{"compound": "amorphous In-Ga oxide (In:Ga = 3:1)", "system": "H atom (of a hydroxyl; nearest O at 0.977 and 1.97 Å; its O has In at 2.24 Å (which has 6 O), In at 2.40 Å (6 O), In at 2.47 Å (6 O)) at interstitial H (charge +1; as a hydroxyl; nearest metals In at 2.4 Å, In at 2.6 Å, In at 2.6 Å, In at 2.8 Å and In at 2.9 Å)", "method": "HSE06 on r²SCAN geometries", "remark": "such values missed their lab check, which had only other elements; a learned potential made the glass", "nuclear quadrupole coupling constant C_Q of ²H [MHz]": 0.260, "EFG tensor asymmetry": 0.04}
{"compound": "amorphous In-Ga-Zn-O (In:Ga:Zn = 1:3:6)", "system": "H atom (of a hydroxyl; nearest O at 0.993 and 1.68 Å; its O has Zn at 1.96 Å (which has 4 O), In at 2.03 Å (4 O)) at interstitial H (charge +1; as a hydroxyl; nearest metals Zn at 2.5 Å, Ga at 2.7 Å, In at 2.8 Å, Zn at 3.0 Å and Zn at 3.1 Å)", "method": "r²SCAN", "remark": "such values missed their lab check, which had only other elements; a learned potential made the glass", "nuclear quadrupole coupling constant C_Q of ²H [MHz]": 0.210, "EFG tensor asymmetry": 0.11}
{"compound": "amorphous In-Ga-Zn oxide (In:Ga:Zn = 5:1:6)", "system": "H atom (neighbours Ga at 1.62 Å (which has 3 O), In at 2.26 Å (4 O); nearest O at 2.62 and 2.67 Å) at an O vacancy holding one H (charge +1; as H on metal; the missing O was bonded to 3 In and 1 Ga; nearest metals Ga at 1.7 Å, In at 2.4 Å, In at 2.4 Å, In at 2.8 Å and Zn at 3.5 Å)", "method": "HSE06 on r²SCAN geometries", "remark": "such values missed their lab check, which had only other elements; a learned potential made the glass", "nuclear quadrupole coupling constant C_Q of ²H [MHz]": 0.072, "EFG tensor asymmetry": 0.11}
{"compound": "amorphous In-Zn-O with In:Zn = 2:1", "system": "H atom (of a hydroxyl; nearest O at 1.023 and 1.52 Å; its O has Zn at 2.12 Å (which has 4 O), In at 2.13 Å (5 O), In at 2.25 Å (6 O)) at interstitial H (charge +1; as a hydroxyl; nearest metals In at 2.6 Å, In at 2.7 Å, In at 2.7 Å, Zn at 2.8 Å and In at 2.9 Å)", "method": "LAK on r²SCAN geometries", "remark": "such values missed their lab check, which had only other elements; a learned potential made the glass; includes a lasting rearrangement of the glass", "nuclear quadrupole coupling constant C_Q of ²H [MHz]": 0.139, "EFG tensor asymmetry": 0.03}
{"compound": "amorphous In-Ga-Zn-O (In:Ga:Zn = 2:1:2)", "system": "H atom (of a hydroxyl; nearest O at 0.985 and 1.80 Å; its O has Zn at 1.93 Å (which has 4 O), Zn at 1.96 Å (4 O)) at interstitial H (charge -1; as a hydroxyl; nearest metals Zn at 2.4 Å, In at 2.5 Å, Zn at 2.6 Å, Zn at 3.0 Å and In at 3.0 Å)", "method": "HSE06 on r²SCAN geometries", "remark": "such values missed their lab check, which had only other elements; a learned potential made the glass; it may ionize in a larger cell; metals trap two of the electrons, and in HSE06 such forms are almost never as stable as charge +1; includes a lasting rearrangement of the glass", "nuclear quadrupole coupling constant C_Q of ²H [MHz]": 0.234, "EFG tensor asymmetry": 0.06}
{"compound": "amorphous In-Ga-Zn-O (In:Ga:Zn = 1:2:1)", "system": "H atom (of a hydroxyl; nearest O at 1.017 and 1.51 Å; its O has Ga at 1.85 Å (which has 4 O), Zn at 2.10 Å (4 O), Zn at 2.23 Å (3 O)) at interstitial H (charge -1; as a hydroxyl; nearest metals Ga at 2.2 Å, Zn at 2.4 Å, Zn at 2.5 Å, Ga at 2.5 Å and Zn at 2.6 Å)", "method": "r²SCAN", "remark": "such values missed their lab check, which had only other elements; a learned potential made the glass; metals trap two of the electrons, and in HSE06 such forms are almost never as stable as charge +1; includes a lasting rearrangement of the glass", "nuclear quadrupole coupling constant C_Q of ²H [MHz]": 0.151, "EFG tensor asymmetry": 0.12}
{"compound": "low-density a-InGaZnO₄ model with ρ = 5.24 g·cm⁻³", "system": "H atom (neighbours Zn at 1.62 Å (which has 2 O), Zn at 1.69 Å (3 O); nearest O at 2.60 and 2.69 Å) at an O vacancy with one H 2.4 Å away (charge -1; as H on metal; the missing O was bonded to 1 Ga and 2 Zn; the metals nearest to the vacant site are Zn at 1.5 Å, Ga at 1.6 Å, Zn at 1.6 Å, Zn at 3.5 Å and Ga at 3.6 Å)", "method": "LAK on r²SCAN geometries", "remark": "such values missed their lab check, which had only other elements; a learned potential made the glass; metals trap two of the electrons, and in HSE06 such forms are almost never as stable as charge +1", "nuclear quadrupole coupling constant C_Q of ²H [MHz]": 0.081, "EFG tensor asymmetry": 0.17}
{"compound": "amorphous In-Ga-Zn-O (In:Ga:Zn = 3:2:1)", "system": "H atom (neighbours Ga at 1.79 Å (which has 4 O), In at 2.02 Å (5 O); nearest O at 2.49 and 2.56 Å) at an O vacancy holding one H (charge +1; as H on metal; the missing O was bonded to 1 In, 1 Ga and 1 Zn; nearest metals Ga at 1.8 Å, In at 2.1 Å, Zn at 2.3 Å, Ga at 3.1 Å and In at 3.7 Å)", "method": "HSE06 on r²SCAN geometries", "remark": "such values missed their lab check, which had only other elements; a learned potential made the glass", "nuclear quadrupole coupling constant C_Q of ²H [MHz]": 0.038, "EFG tensor asymmetry": 0.73}
{"compound": "amorphous In-Ga-Zn-O (In:Ga:Zn = 5:1:3)", "system": "H atom (neighbours Zn at 1.77 Å (which has 3 O), In at 1.84 Å (5 O); nearest O at 2.33 and 2.55 Å) at an O vacancy holding one H (charge -1; as H on metal; the missing O was bonded to 4 In; nearest metals In at 1.7 Å, In at 1.8 Å, In at 2.2 Å, In at 2.4 Å and Zn at 3.2 Å)", "method": "HSE06 on r²SCAN geometries", "remark": "such values missed their lab check, which had only other elements; a learned potential made the glass; it may ionize in a larger cell; metals trap two of the electrons, and in HSE06 such forms are almost never as stable as charge +1", "nuclear quadrupole coupling constant C_Q of ²H [MHz]": 0.045, "EFG tensor asymmetry": 0.48}
{"compound": "amorphous In-Ga-Zn-O (In:Ga:Zn = 1:3:2)", "system": "H atom (neighbours Zn at 1.83 Å (which has 4 O), In at 1.97 Å (5 O); nearest O at 2.42 and 2.52 Å) at interstitial H (charge -1; as H on metal; nearest metals Zn at 1.8 Å, In at 2.0 Å, Zn at 2.6 Å, Ga at 2.8 Å and Ga at 2.9 Å)", "method": "HSE06 on r²SCAN geometries", "remark": "such values missed their lab check, which had only other elements; a learned potential made the glass; usually not the lowest form at this charge", "nuclear quadrupole coupling constant C_Q of ²H [MHz]": -0.027, "EFG tensor asymmetry": 0.84}
{"compound": "amorphous In-Zn-O with In:Zn = 1:3", "system": "H atom (of a hydroxyl; nearest O at 0.974 and 2.13 Å; its O has Zn at 2.07 Å (which has 4 O), In at 2.22 Å (6 O), In at 2.35 Å (6 O)) at interstitial H (charge +1; as a hydroxyl; nearest metals Zn at 2.4 Å, In at 2.5 Å, Zn at 2.5 Å, In at 2.6 Å and Zn at 3.0 Å)", "method": "LAK on r²SCAN geometries", "remark": "such values missed their lab check, which had only other elements; a learned potential made the glass", "nuclear quadrupole coupling constant C_Q of ²H [MHz]": 0.278, "EFG tensor asymmetry": 0.03}
{"compound": "amorphous Ga-Zn-O with Ga:Zn = 1:5", "system": "H atom (neighbours Ga at 1.64 Å (which has 3 O), Zn at 1.73 Å (3 O); nearest O at 2.53 and 2.78 Å) at an O vacancy holding two H (charge +2; as one H on metal and a hydroxyl; the missing O was bonded to 1 Ga and 3 Zn; nearest metals Ga at 1.7 Å, Zn at 2.1 Å, Zn at 2.1 Å, Zn at 2.3 Å and Zn at 3.4 Å)", "method": "LAK on r²SCAN geometries", "remark": "such values missed their lab check, which had only other elements; a learned potential made the glass", "nuclear quadrupole coupling constant C_Q of ²H [MHz]": 0.067, "EFG tensor asymmetry": 0.47}
{"compound": "non-crystalline Ga₂O₃", "system": "H atom (of a hydroxyl; nearest O at 0.978 and 1.98 Å; its O has Ga at 1.83 Å (which has 4 O), Ga at 2.03 Å (6 O)) at interstitial H (charge -1; as a hydroxyl; nearest metals Ga at 2.3 Å, Ga at 2.5 Å, Ga at 2.7 Å, Ga at 2.8 Å and Ga at 3.0 Å)", "method": "LAK on r²SCAN geometries", "remark": "such values missed their lab check, which had only other elements; a learned potential made the glass; metals trap two of the electrons; includes a lasting rearrangement of the glass", "nuclear quadrupole coupling constant C_Q of ²H [MHz]": 0.249, "EFG tensor asymmetry": 0.13}
{"compound": "amorphous In-Ga-Zn-O (In:Ga:Zn = 1:4:1)", "system": "H atom (of a hydroxyl; nearest O at 0.970 and 2.35 Å; its O has Ga at 1.89 Å (which has 4 O), In at 2.35 Å (6 O), Zn at 2.38 Å (5 O)) at interstitial H (charge +1; as a hydroxyl; nearest metals Ga at 2.4 Å, In at 2.7 Å, Ga at 3.0 Å, Zn at 3.1 Å and Ga at 3.4 Å)", "method": "LAK on r²SCAN geometries", "remark": "such values missed their lab check, which had only other elements; a learned potential made the glass", "nuclear quadrupole coupling constant C_Q of ²H [MHz]": 0.287, "EFG tensor asymmetry": 0.07}
{"compound": "amorphous In-Ga-Zn-O (In:Ga:Zn = 1:1:2)", "system": "H atom (neighbours Zn at 1.61 Å (which has 3 O), Zn at 1.68 Å (3 O), In at 2.44 Å (4 O); nearest O at 2.87 and 2.92 Å) at an O vacancy holding two H (charge 0; as two H on metals; the missing O was bonded to 1 In, 1 Ga and 2 Zn; nearest metals In at 2.1 Å, Zn at 2.1 Å, Zn at 2.1 Å, Ga at 2.5 Å and Zn at 3.4 Å)", "method": "LAK on r²SCAN geometries", "remark": "such values missed their lab check, which had only other elements; a learned potential made the glass; the sign means little, as η is near 1", "nuclear quadrupole coupling constant C_Q of ²H [MHz]": 0.057, "EFG tensor asymmetry": 0.91}
{"compound": "amorphous In-Ga-Zn oxide (In:Ga:Zn = 2:1:1)", "system": "H atom (of a hydroxyl; nearest O at 0.973 and 2.26 Å; its O has In at 2.18 Å (which has 5 O), In at 2.30 Å (6 O), In at 2.31 Å (5 O); H at 2.28 Å) at an O vacancy holding two H (charge +2; as one H on metal and a hydroxyl; the missing O was bonded to 1 In, 2 Ga and 1 Zn; nearest metals Ga at 1.7 Å, Zn at 2.0 Å, In at 2.2 Å, Ga at 2.9 Å and In at 3.8 Å)", "method": "r²SCAN", "remark": "such values missed their lab check, which had only other elements; a learned potential made the glass", "nuclear quadrupole coupling constant C_Q of ²H [MHz]": 0.275, "EFG tensor asymmetry": 0.02}
{"compound": "amorphous Ga-Zn-O with Ga:Zn = 5:1", "system": "H atom (of a hydroxyl; nearest O at 0.990 and 2.52 Å; its O has Ga at 1.88 Å (which has 5 O), Ga at 2.09 Å (5 O)) at interstitial H (charge -1; as a hydroxyl; nearest metals Zn at 2.3 Å, Ga at 2.3 Å, Ga at 2.4 Å, Ga at 2.7 Å and Ga at 3.0 Å)", "method": "LAK on r²SCAN geometries", "remark": "such values missed their lab check, which had only other elements; a learned potential made the glass; metals trap two of the electrons; includes a lasting rearrangement of the glass", "nuclear quadrupole coupling constant C_Q of ²H [MHz]": 0.224, "EFG tensor asymmetry": 0.07}
{"compound": "amorphous In-Ga-Zn-O (In:Ga:Zn = 1:1:4)", "system": "H atom (of a hydroxyl; nearest O at 1.002 and 1.59 Å; its O has Zn at 2.04 Å (which has 5 O), Zn at 2.04 Å (4 O), Zn at 2.09 Å (4 O)) at interstitial H (charge -1; as a hydroxyl; nearest metals Zn at 2.3 Å, Zn at 2.5 Å, Zn at 2.5 Å, Zn at 2.6 Å and Ga at 2.9 Å)", "method": "HSE06 on r²SCAN geometries", "remark": "such values missed their lab check, which had only other elements; a learned potential made the glass; it may ionize in a larger cell; metals trap two of the electrons, and in HSE06 such forms are almost never as stable as charge +1; includes a lasting rearrangement of the glass", "nuclear quadrupole coupling constant C_Q of ²H [MHz]": 0.185, "EFG tensor asymmetry": 0.06}
{"compound": "amorphous In-Zn oxide (In:Zn = 5:1)", "system": "H atom (neighbours Zn at 1.62 Å (which has 3 O), In at 1.90 Å (5 O); nearest O at 2.72 and 2.77 Å) at an O vacancy holding one H (charge +1; as H on metal; the missing O was bonded to 2 In and 1 Zn; nearest metals Zn at 1.9 Å, In at 2.2 Å, In at 2.6 Å, Zn at 2.7 Å and In at 3.3 Å)", "method": "LAK on r²SCAN geometries", "remark": "such values missed their lab check, which had only other elements; a learned potential made the glass; includes a lasting rearrangement of the glass", "nuclear quadrupole coupling constant C_Q of ²H [MHz]": 0.070, "EFG tensor asymmetry": 0.35}
{"compound": "amorphous In-Ga oxide (In:Ga = 1:5)", "system": "H atom (neighbours Ga at 1.52 Å (which has 3 O); nearest O at 2.16 and 2.41 Å) at interstitial H (charge -1; as H on metal; nearest metals Ga at 1.5 Å, Ga at 2.2 Å, Ga at 2.6 Å, Ga at 3.2 Å and Ga at 3.3 Å)", "method": "r²SCAN", "remark": "such values missed their lab check, which had only other elements; a learned potential made the glass; usually not the lowest form at this charge", "nuclear quadrupole coupling constant C_Q of ²H [MHz]": 0.080, "EFG tensor asymmetry": 0.26}
{"compound": "amorphous In-Ga oxide (In:Ga = 2:1)", "system": "H atom (neighbours In at 1.96 Å (which has 6 O), In at 2.00 Å (5 O); nearest O at 2.65 and 2.67 Å) at interstitial H (charge -1; as H on metal; nearest metals In at 2.0 Å, In at 2.0 Å, Ga at 3.0 Å, Ga at 3.2 Å and In at 3.5 Å)", "method": "r²SCAN", "remark": "such values missed their lab check, which had only other elements; a learned potential made the glass; usually not the lowest form at this charge; includes a lasting rearrangement of the glass", "nuclear quadrupole coupling constant C_Q of ²H [MHz]": 0.034, "EFG tensor asymmetry": 0.55}
{"compound": "amorphous In-Ga-O with In:Ga = 1:2", "system": "H atom (of a hydroxyl; nearest O at 1.003 and 1.67 Å; its O has Ga at 1.93 Å (which has 4 O), In at 2.28 Å (7 O)) at interstitial H (charge -1; as a hydroxyl; nearest metals Ga at 2.4 Å, In at 2.6 Å, Ga at 2.7 Å, Ga at 2.8 Å and Ga at 3.1 Å)", "method": "LAK on r²SCAN geometries", "remark": "such values missed their lab check, which had only other elements; a learned potential made the glass; metals trap two of the electrons, and in HSE06 such forms are almost never as stable as charge +1; includes a lasting rearrangement of the glass", "nuclear quadrupole coupling constant C_Q of ²H [MHz]": 0.184, "EFG tensor asymmetry": 0.05}
{"compound": "amorphous In-Zn-O with In:Zn = 1:2", "system": "H atom (of a hydroxyl; nearest O at 0.968 and 2.46 Å; its O has In at 2.10 Å (which has 6 O), Zn at 2.11 Å (4 O), Zn at 2.43 Å (5 O)) at interstitial H (charge +1; as a hydroxyl; nearest metals Zn at 2.5 Å, In at 2.6 Å, Zn at 2.6 Å, Zn at 2.6 Å and In at 3.0 Å)", "method": "r²SCAN", "remark": "such values missed their lab check, which had only other elements; a learned potential made the glass; includes a lasting rearrangement of the glass", "nuclear quadrupole coupling constant C_Q of ²H [MHz]": 0.298, "EFG tensor asymmetry": 0.04}
{"compound": "amorphous Ga-Zn-O with Ga:Zn = 2:1", "system": "H atom (neighbours Ga at 1.59 Å (which has 4 O); nearest O at 2.54 and 2.71 Å) at interstitial H (charge -1; as H on metal; nearest metals Ga at 1.6 Å, Zn at 2.5 Å, Zn at 3.0 Å, Zn at 3.1 Å and Zn at 3.2 Å)", "method": "LAK on r²SCAN geometries", "remark": "such values missed their lab check, which had only other elements; a learned potential made the glass; usually not the lowest form at this charge", "nuclear quadrupole coupling constant C_Q of ²H [MHz]": 0.070, "EFG tensor asymmetry": 0.08}
{"compound": "amorphous In-Ga oxide (In:Ga = 1:1)", "system": "H atom (neighbours Ga at 1.60 Å (which has 3 O), Ga at 1.97 Å (5 O); nearest O at 2.47 and 2.49 Å) at an O vacancy with one H 2.1 Å away (charge -1; as H on metal; the missing O was bonded to 3 Ga; the metals nearest to the vacant site are Ga at 1.7 Å, In at 1.7 Å, Ga at 2.7 Å, Ga at 3.3 Å and Ga at 3.4 Å)", "method": "LAK on r²SCAN geometries", "remark": "such values missed their lab check, which had only other elements; a learned potential made the glass; metals trap two of the electrons, and in HSE06 such forms are almost never as stable as charge +1; includes a lasting rearrangement of the glass", "nuclear quadrupole coupling constant C_Q of ²H [MHz]": 0.080, "EFG tensor asymmetry": 0.17}
{"compound": "amorphous Ga-Zn-O with Ga:Zn = 1:1", "system": "H atom (neighbours Ga at 1.57 Å (which has 3 O), Ga at 1.85 Å (3 O); nearest O at 2.51 and 2.72 Å; H at 2.08 Å) at an O vacancy holding two H (charge 0; as two H on metals; the missing O was bonded to 2 Ga and 1 Zn; nearest metals Ga at 1.7 Å, Ga at 2.0 Å, Zn at 2.4 Å, Zn at 3.0 Å and Zn at 3.3 Å)", "method": "HSE06 on r²SCAN geometries", "remark": "such values missed their lab check, which had only other elements; a learned potential made the glass", "nuclear quadrupole coupling constant C_Q of ²H [MHz]": 0.103, "EFG tensor asymmetry": 0.06}
{"compound": "amorphous In-Ga-Zn oxide (In:Ga:Zn = 3:1:1)", "system": "H atom (neighbours Ga at 1.63 Å (which has 3 O), In at 1.94 Å (3 O); nearest O at 2.64 and 2.77 Å) at an O vacancy holding two H (charge 0; as two H on metals; the missing O was bonded to 2 In and 1 Ga; nearest metals In at 1.8 Å, Ga at 2.0 Å, In at 2.9 Å, Zn at 3.1 Å and In at 3.3 Å)", "method": "LAK on r²SCAN geometries", "remark": "such values missed their lab check, which had only other elements; a learned potential made the glass; includes a lasting rearrangement of the glass", "nuclear quadrupole coupling constant C_Q of ²H [MHz]": 0.080, "EFG tensor asymmetry": 0.20}
{"compound": "amorphous In-Ga-Zn-O (In:Ga:Zn = 3:1:2)", "system": "H atom (of a hydroxyl; nearest O at 0.973 and 2.11 Å; its O has Zn at 1.92 Å (which has 4 O), Zn at 2.03 Å (5 O), Zn at 2.15 Å (4 O)) at interstitial H (charge +1; as a hydroxyl; nearest metals Zn at 2.4 Å, Zn at 2.5 Å, Zn at 2.7 Å, Zn at 2.8 Å and Ga at 3.1 Å)", "method": "LAK on r²SCAN geometries", "remark": "such values missed their lab check, which had only other elements; a learned potential made the glass", "nuclear quadrupole coupling constant C_Q of ²H [MHz]": 0.276, "EFG tensor asymmetry": 0.04}